First-principles data

[DFT-r2SCAN] Ni3Sr2 (Immm), (100)-oriented surface, 4.2 Å thick: vacuum work function = 2.70 eV
[DFT-HSE06] Y2CaTe3, (010) surface slab, ~9 Å thick, outermost Ca replaced by Mg: vacuum work function = 2.83 eV
[DFT-r2SCAN] Co2AlSi (P4/mmm), (110) surface, 15.2 Å film: vacuum work function = 4.95 eV
[HSE12s] Pd2Nb, (110) surface slab, ~9 Å thick, outermost Nb replaced by Ta: vacuum work function = 4.79 eV
[MS0] Rh2KAs2 (I4/mmm), (101)-oriented surface, 11.4 Å thick: vacuum work function = 4.18 eV
[DFT-HSE06] Zr4CoAg (P4/mmm), (110) surface, 4.5 Å film (remark: doubtful): vacuum work function = 3.70 eV
[DFT (LDA)] Al3CuRu2, (010) surface slab, ~12 Å slab cut parallel to {110} of the cubic parent structure, with Ir occupying the outermost Ru sites: vacuum work function = 4.99 eV
[DFT (LDA)] NiCoGe, (10-10) surface slab, thickness ≈ 11 Å, indices referred to the ordered cell, Pt substituted for the outermost Co (remark: doubtful): vacuum work function = 5.40 eV
[DFT-r2SCAN] PtY2Te (R-3m), (11-20)-oriented surface, 8.2 Å thick: vacuum work function = 3.44 eV
[r2SCAN+SOC] Sc5Ru4Rh (P4/mmm), (110) surface, 6.7 Å film: vacuum work function = 4.24 eV
[v2-sregTM] Ca2Cu3 (P-3m1), (11-20) surface, 8.2 Å film: vacuum work function = 3.38 eV
[DFT-PBEsol] Ni3Co3Fe (R3m), (11-20)-oriented surface, 4.9 Å thick: vacuum work function = 4.48 eV
[r2SCAN+SOC] CuPtLa2Mg4 (Amm2), (010)-oriented surface, 10.8 Å thick: vacuum work function = 3.22 eV
[DFT-HSE06] Al2HfSc4 (R-3m), (0001)-oriented surface, 14.5 Å thick: vacuum work function = 3.01 eV
[DFT-HSE06] RuNbGe (P-6m2), (11-20)-oriented surface, 10.6 Å thick: vacuum work function = 4.44 eV
[DFT-r2SCAN] Ir3InAl2 (P4/mmm), (110) surface, 8.4 Å film: vacuum work function = 4.96 eV
[DFT-PBEsol] Pd2Cr3 (I4/mmm), (110)-oriented surface, 3.9 Å thick (remark: doubtful: the cells may be in different spin or electronic states, so their differences needn't come from the stated change): vacuum work function = 5.01 eV
[DFT-HSE06] HfAsP (P4/nmm), (100) surface, 10.7 Å film (remark: doubtful): vacuum work function = 4.44 eV
[DFT-r2SCAN] GaZr3Hf3Sb2 (P-62m), (10-10)-oriented surface, 6.5 Å thick: vacuum work function = 3.80 eV
[r2SCAN+SOC] AgAl8 (I4/mmm), (101) surface, 10.9 Å film: vacuum work function = 4.29 eV
[HSEsol] titanium monosilicide (Cmmm), (100)-oriented surface, 12.6 Å thick: vacuum work function = 3.91 eV
[DFT-HSE06] Al4NiPtRu2 (R-3m), (11-20)-oriented surface, 6.3 Å thick: vacuum work function = 4.84 eV
[AM05] Sr4Sb2N, (100) surface slab, thickness ≈ 10 Å, indices referred to the ordered cell, Bi substituted for the outermost Sb (remark: doubtful): vacuum work function = 2.91 eV
[DFT-HSE06] Al2AgTi (P4mm), (110)-oriented surface, 10.5 Å thick: vacuum work function = 4.11 eV
[DFT-PBEsol] Sn2Pd4La (P42/mnm), (001)-oriented surface, 8.5 Å thick: vacuum work function = 4.36 eV
[MS1] CuPdBaSi (R3m), (11-20)-oriented surface, 6.3 Å thick: vacuum work function = 2.70 eV
[DFT-PBEsol] BaIn3Bi2 (C2/m), (110) surface, 10.6 Å film: vacuum work function = 3.45 eV
[r2SCAN+SOC] Ir5Rh4 (I4/mmm), (001) surface, 3.8 Å film: vacuum work function = 5.33 eV
[r2SCAN+D3(BJ)] Nb2BAs (P63/mmc), (11-20)-oriented surface, 8.4 Å thick: vacuum work function = 4.12 eV
[DFT (LDA)] MgSe2 (C2/m), (100)-oriented surface, 9.2 Å thick (remark: doubtful): vacuum work function = 5.48 eV
[DFT (LDA)] Sc3ZnAl3Ge2 (P-62m), (10-10) surface, 5.9 Å film: vacuum work function = 3.50 eV
[HISS] Co2La3Ge4 (C2/m), (010)-oriented surface, 4.2 Å thick: vacuum work function = 2.93 eV